Simulation summary

- FeTi4 (I4/m), +0.8% biaxial strain in the (001) plane: MACE-MPA-0 (machine-learned potential) lowest optical phonon frequency at Γ (imaginary shown as negative) 82.33 cm-1
- CaNPtSi (P4/nmm): PBEsol lowest optical phonon frequency at Γ (imaginary shown as negative) 75.88 cm-1, phonon resistivity ρph perpendicular to c at T = 300 K 29.37 μΩ·cm, c-axis ρe-ph at 300 K 45.47 μΩ·cm, λ 0.384, conduction-electron mean free path at 300 K 8.664 nm
- ordered Hg0.5Cd0.5SnSb2 (I-4): PET-OMat-S (machine-learned potential) lowest optical phonon frequency at Γ (imaginary shown as negative) 17.53 cm-1
- 4H-Ag (P63/mmc), -1% biaxial strain in the (0001) plane: LDA lowest optical phonon frequency at Γ (imaginary shown as negative) 52.77 cm-1
- KSrI3 (Cmcm), at 2 GPa: r2SCAN lowest optical phonon frequency at Γ (imaginary shown as negative) 22.11 cm-1, mean high-frequency relative permittivity 3.400, zero-frequency electronic refractive index (directional average) 1.844
- Al5CoLa (P4/mmm): PBEsol lowest optical phonon frequency at Γ (imaginary shown as negative) 141.6 cm-1, phonon resistivity ρph perpendicular to c at T = 300 K 9.409 μΩ·cm, c-axis ρe-ph at 300 K 34.05 μΩ·cm, λ 0.220, conduction-electron mean free path at 300 K 14.56 nm
- Ca2PdPt (P4/mmm): PBEsol lowest optical phonon frequency at Γ (imaginary shown as negative) 71.82 cm-1, phonon resistivity ρph perpendicular to c at T = 300 K 10.76 μΩ·cm, c-axis ρe-ph at 300 K 4.453 μΩ·cm, λ 0.129, conduction-electron mean free path at 300 K 26.62 nm
- ordered ZnSe0.5Te0.5 (P3m1), at 2 GPa: PBEsol lowest optical phonon frequency at Γ (imaginary shown as negative) 26.84 cm-1
- ordered SrZr0.5Ti0.5O3 (C2/m): r2SCAN lowest optical phonon frequency at Γ (imaginary shown as negative) 59.17 cm-1, mean high-frequency relative permittivity 4.838, zero-frequency electronic refractive index (directional average) 2.200
- AuInSc2 (P4/mmm): PET-OMat-S (machine-learned potential) lowest optical phonon frequency at Γ (imaginary shown as negative) 66.49 cm-1
- AuNiTe (F-43m): PBEsol lowest optical phonon frequency at Γ (imaginary shown as negative) 100.2 cm-1
- RbMgRhCl6 (P312): r2SCAN lowest optical phonon frequency at Γ (imaginary shown as negative) 57.39 cm-1, mean high-frequency relative permittivity 2.931, zero-frequency electronic refractive index (directional average) 1.712, ne − no -0.172